DFT results

| Compound | Symmetry | Case | Method | Remark | Result |
|---|---|---|---|---|---|
| (112̄0)-oriented NiAuCu₂In₂ surface | P3m1, trigonal | 4.4 Å thick layer | GGA-PBEsol | - | density of states N(E) averaged over approximately EF ± 0.2 eV 0.453 states/eV per atom |
| HfTiNbN3 | I4mm | (110) surface, 8.7 Å film | GGA-PBE | - | density of states N(E) averaged over approximately EF ± 0.2 eV 0.407 states/eV per atom |
| FeCo2 | - | (0001) film, about 12 Å thick ({111} on the underlying cubic axes) | GGA-PBEsol | - | density of states N(E) averaged over approximately EF ± 0.2 eV 1.291 states/eV per atom; spin polarization P close to the Fermi level -59.24 %; largest local magnetic moment (spin contribution) 2.368 μB |
| (1 1 0)-oriented CoNiAl₂ surface | P4/mmm, tetragonal | 4.0 Å thick layer | DFT-LDA | - | density of states N(E) averaged over approximately EF ± 0.2 eV 0.846 states/eV per atom |
| TiSnSe₄ | P2/m, monoclinic | 2D sheet, 1 layer thick | GGA-PBE | - | density of states N(E) averaged over approximately EF ± 0.2 eV 0.208 states/eV per atom |
| 1T-TaS₂ | P3̄m1, trigonal | - | r²SCAN+rVV10 | - | density of states N(E) averaged over approximately EF ± 0.2 eV 0.450 states/eV per atom; Fermi-surface average of vF 5.785 10⁵ m/s |
| bcc Au | - | - | PBE+D3(BJ) | - | density of states N(E) averaged over approximately EF ± 0.2 eV 0.292 states/eV per atom; Fermi-surface average of vF 13.76 10⁵ m/s |
| (112̄0)-oriented LaY surface | P3m1, trigonal | 7.4 Å thick layer | GGA-PBE | - | density of states N(E) averaged over approximately EF ± 0.2 eV 1.865 states/eV per atom |
| (1 0 0)-oriented TiPdSi₂ surface | Pmn2₁, orthorhombic | 7.8 Å thick layer | PW91 | - | density of states N(E) averaged over approximately EF ± 0.2 eV 0.469 states/eV per atom |
| Cu | - | (111) slab, roughly 10 Å in thickness, outermost Cu sites occupied by In | GGA-PBE | - | density of states N(E) averaged over approximately EF ± 0.2 eV 0.292 states/eV per atom |
| Li₂AgSn₂ | I4₁/amd, tetragonal | - | DFT-LDA | - | density of states N(E) averaged over approximately EF ± 0.2 eV 0.247 states/eV per atom |
| TaC | F-43m | (110) surface, 8.5 Å film | GGA-PBEsol | - | density of states N(E) averaged over approximately EF ± 0.2 eV 0.351 states/eV per atom |
| B2 NiAl | Pm-3m | (110) surface, 12.3 Å film | revPBE | - | density of states N(E) averaged over approximately EF ± 0.2 eV 0.511 states/eV per atom |
| hcp Hf | P63/mmc | (10-10) surface, 8.2 Å film | GGA-PBEsol | - | density of states N(E) averaged over approximately EF ± 0.2 eV 1.285 states/eV per atom |
| (1 0 0)-oriented TlInBi₂ surface | Pmma, orthorhombic | 7.2 Å thick layer | r²SCAN | doubtful | density of states N(E) averaged over approximately EF ± 0.2 eV 0.556 states/eV per atom |
| Mo2N | R-3m | (11-20) surface, 5.8 Å film | GGA-PBE | - | density of states N(E) averaged over approximately EF ± 0.2 eV 0.730 states/eV per atom |
| Nb2WMo2 | R-3m | (10-11) surface, 11.3 Å film | DFT-LDA | - | density of states N(E) averaged over approximately EF ± 0.2 eV 0.770 states/eV per atom |
| Sn₃C₂Ge | P3m1, trigonal | - | DFT-LDA | - | density of states N(E) averaged over approximately EF ± 0.2 eV 0.246 states/eV per atom |
| Fe₂Ni | - | (101̄0) slab, parent-cubic {211} orientation, with a thickness of about 10 Å | AM05 | - | density of states N(E) averaged over approximately EF ± 0.2 eV 1.112 states/eV per atom; spin polarization P close to the Fermi level -61.82 %; largest local magnetic moment (spin contribution) 2.868 μB |
| PtCu | C2/m | - | r²SCAN | - | density of states N(E) averaged over approximately EF ± 0.2 eV 0.620 states/eV per atom |
| Zr₂CSn MAX phase | - | - | r²SCAN | - | density of states N(E) averaged over approximately EF ± 0.2 eV 0.378 states/eV per atom |
| SrHfZn₂ | P4/mmm, tetragonal | - | GGA-PBE | - | density of states N(E) averaged over approximately EF ± 0.2 eV 0.612 states/eV per atom; Fermi-surface average of vF 3.782 10⁵ m/s |
| (1 1 0)-oriented YPtZn surface | I4mm, tetragonal | 5.0 Å thick layer | GGA-PBEsol | - | density of states N(E) averaged over approximately EF ± 0.2 eV 0.755 states/eV per atom |
| (0 1 0)-oriented HfTaNbC₃ surface | Imm2, orthorhombic | 6.7 Å thick layer | GGA-PBEsol | - | density of states N(E) averaged over approximately EF ± 0.2 eV 0.225 states/eV per atom |